First-principles data

| compound | case | functional | remark | core-level In 3d binding-energy shift (relative to its element's mean in the defect-free film) [eV] |
|---|---|---|---|---|
| In-Ga-Zn oxide (amorphous, 2:3:1 metal atomic ratio) | In atom (with a share of the trapped electrons; neighbours O at 2.17, 2.31 and 2.47 Å; nearest metal Ga at 2.87 Å; 1.45 Å from the defect) at an O vacancy with one H 2.0 Å away (charge -1; as H on metal; the missing O was bonded to 1 In and 2 Ga; the metals nearest to the vacant site are In at 1.5 Å, Ga at 2.0 Å, Ga at 2.6 Å, Zn at 3.3 Å and Ga at 3.4 Å) | r2SCAN ΔSCF | not checked against measurements; a learned potential made the glass; it may ionize in a larger cell; metals trap two of the electrons, and in HSE06 such forms are almost never as stable as charge +1; without the cell's charged background, about 0.2 eV higher per unit of positive charge | -0.74 |